InNb3O9 in C2/c / DFT-r2SCAN / net magnetic moment μ 0.00 Bohr magnetons per atom
Zr5Sn3N in P63/mcm / DFT-r2SCAN / net magnetic moment μ 0.00 Bohr magnetons per atom
La7Nb24O72Pt in P1 / DFT-r2SCAN (remark: the magnetic order is undecided) / net magnetic moment μ 0.01 Bohr magnetons per atom
SZr3 in Cmcm / r2SCAN+rVV10 / net magnetic moment μ 0.00 Bohr magnetons per atom
PdSiY in Pmmn / DFT-r2SCAN / net magnetic moment μ 0.00 Bohr magnetons per atom
O7Sr3Zr2 in Ccce / DFT-HSE06 / net magnetic moment μ 0.00 Bohr magnetons per atom
Ge2O6Zr in Pbcn / DFT-r2SCAN / net magnetic moment μ 0.00 Bohr magnetons per atom
Cu15LiN32P16 in I-4 / r2SCANh / net magnetic moment μ 0.00 Bohr magnetons per atom
BaCu2Ge in P6_3/mmc / DFT-r2SCAN / net magnetic moment μ 0.00 Bohr magnetons per atom
Al7Co2Fe2 in I4/mmm / DFT-r2SCAN (remark: the magnetic order is undecided) / net magnetic moment μ 0.00 Bohr magnetons per atom
double perovskite Ca2InO6Ta / DFT-HSE06 / net magnetic moment μ 0.00 Bohr magnetons per atom
B2FeO6Sn in R-3 / r2SCAN+U / net magnetic moment μ 0.00 Bohr magnetons per atom
CaCdGa in C2/m / r2SCAN+rVV10 / net magnetic moment μ 0.00 Bohr magnetons per atom
Nb2NiSi2 in Immm / DFT-r2SCAN / net magnetic moment μ 0.00 Bohr magnetons per atom
zinc titanium nitride (ZnTiN2) in R-3m / DFT-r2SCAN / net magnetic moment μ 0.00 Bohr magnetons per atom
Ba5Bi2O2 in C2/m / r2SCAN+rVV10 / net magnetic moment μ 0.00 Bohr magnetons per atom
Co3O8Os in Immm / DFT-r2SCAN (remark: the magnetic order is undecided) / net magnetic moment μ 0.08 Bohr magnetons per atom
LaO12P2STa in Cc / DFT-HSE06 / net magnetic moment μ 0.00 Bohr magnetons per atom
LaNbO4 in P21/c / DFT-HSE06 / net magnetic moment μ 0.00 Bohr magnetons per atom
cesium stannate (Cs2SnO3) in Cmcm / DFT-r2SCAN / net magnetic moment μ 0.00 Bohr magnetons per atom
MgNbO4 in P-1 / r2SCAN+rVV10 / net magnetic moment μ 0.00 Bohr magnetons per atom
V64MoSi31C32 in P-6m2 / DFT-r2SCAN / net magnetic moment μ 0.00 Bohr magnetons per atom
O3ScV in Pnma / DFT-HSE06 / net magnetic moment μ 0.00 Bohr magnetons per atom
AgBO4Zn2 in Pmn2_1 / r2SCAN+rVV10 / net magnetic moment μ 0.00 Bohr magnetons per atom
CuGaTe4Zn2 in I-42m / r2SCAN+rVV10 / net magnetic moment μ 0.00 Bohr magnetons per atom
Ge2Ni3Pr in C2/m / DFT-r2SCAN (remark: 4f moments left out; the magnetic order is undecided) / net magnetic moment μ 0.08 Bohr magnetons per atom
Ge2Li2Pt in Immm / DFT-r2SCAN / net magnetic moment μ 0.00 Bohr magnetons per atom
SrTaSe3 in P63/mmc / r2SCAN+rVV10 / net magnetic moment μ 0.00 Bohr magnetons per atom
AgLa3N in Cmcm / DFT-r2SCAN / net magnetic moment μ 0.00 Bohr magnetons per atom
O32RuSi7Sr16 in P1 / r2SCAN0 / net magnetic moment μ 0.04 Bohr magnetons per atom
Co2GeMn in P4/mmm / DFT-r2SCAN / net magnetic moment μ 1.25 Bohr magnetons per atom [experiment: Co2GeMn (L21, Fm-3m): saturation moment per atom = 1.28 μB (spontaneous magnetisation at 4.2 or 5 K)]
Al32PN31 in P-43m / DFT-r2SCAN / net magnetic moment μ 0.00 Bohr magnetons per atom